Computed values

[LDA] Zr3TiGe4Si4 in C222 (remark: doubtful: it includes the strain energy of another functional's geometry): enthalpy of formation = -0.57 eV per atom
[PET-OMat-S (machine-learned potential)] ZrBr (zirconium(I) bromide) in R-3m, rhombohedral, two-dimensional structure, 1 layer (remark: doubtful: it includes the strain energy of another functional's geometry): enthalpy of formation = -1.13 eV per atom
[PBE] MgGeAs2 (magnesium germanium diarsenide) in I-42d, tetragonal: enthalpy of formation = -0.27 eV per atom
[PBEsol] VNiSi in F-43m: enthalpy of formation = -0.36 eV per atom
[MACE-MPA-0 (machine-learned potential)] Hf3Ge3N8 in R3, rhombohedral: enthalpy of formation = -0.71 eV per atom
[PET-OMat-S (machine-learned potential)] C11b tungsten silicide: enthalpy of formation = -0.33 eV per atom [experimental value: formation enthalpy = -92 kJ/mol (MoSi2-type, C11b, 298 K)]
[LDA] MgZn2Te3 in Imm2, orthorhombic (remark: doubtful: it includes the strain energy of another functional's geometry): enthalpy of formation = -0.52 eV per atom
[revPBE] TaTiC2 in P4/mmm (remark: doubtful: it includes the strain energy of another functional's geometry): enthalpy of formation = -0.85 eV per atom
[PET-MAD-S 1.6 (machine-learned potential)] In4AlPAs4 in R3m, rhombohedral: enthalpy of formation = -0.41 eV per atom
[rev-vdW-DF2] Fe2PCl in P4mm, tetragonal: enthalpy of formation = -0.14 eV per atom
[LDA] In3GaAlPAs4 in Cm, monoclinic (remark: doubtful: it includes the strain energy of another functional's geometry): enthalpy of formation = -0.28 eV per atom
[PBE] Pt10Cd2AsP in I4/mmm, tetragonal: enthalpy of formation = -0.29 eV per atom
[r2SCAN+rVV10] α-tin(II) oxide in P4/nmm, tetragonal, two-dimensional structure, 1 layer: enthalpy of formation = -1.32 eV per atom
[MACE-MPA-0 (machine-learned potential)] Li2BiAsO6 in R3, rhombohedral: enthalpy of formation = -1.52 eV per atom
[revPBE] ZrCl4 (zirconium chloride) in P2/c, monoclinic (remark: doubtful: it includes the strain energy of another functional's geometry): enthalpy of formation = -1.76 eV per atom [experimental value: formation enthalpy = -982 kJ/mol (298 K)]
[PBE+D3] γ-InSe in R3m (remark: doubtful: it includes the strain energy of another functional's geometry): enthalpy of formation = -0.54 eV per atom [experimental value: formation enthalpy = -0.6115 eV/atom (rhombohedral, 298 K)]
[PBEsol] Ru3TiAl2 in P-3m1, trigonal: enthalpy of formation = -0.72 eV per atom
[LAK] AuCuSn2 in P-3m1 (remark: doubtful: it includes the strain energy of another functional's geometry): enthalpy of formation = 0.08 eV per atom
[PET-MAD-S 1.6 (machine-learned potential)] ZrSnSe4, sheet: enthalpy of formation = -0.94 eV per atom
[r2SCAN] TiSnSi2O8 in P3m1, trigonal (remark: doubtful: it includes the strain energy of another functional's geometry): enthalpy of formation = -2.65 eV per atom
[r2SCAN] Hf2TiSnS8 in Cm, sheet, 1 layer (remark: doubtful: it includes the strain energy of another functional's geometry): enthalpy of formation = -1.37 eV per atom
[PBEsol] IrPtSi2 in Pmc21: enthalpy of formation = -0.77 eV per atom
[PBEsol] SnPbPBr in P2/m: enthalpy of formation = -0.37 eV per atom
[SevenNet-0+D3(BJ) (machine-learned potential)] MgZn5O6 in C2: enthalpy of formation = -1.68 eV per atom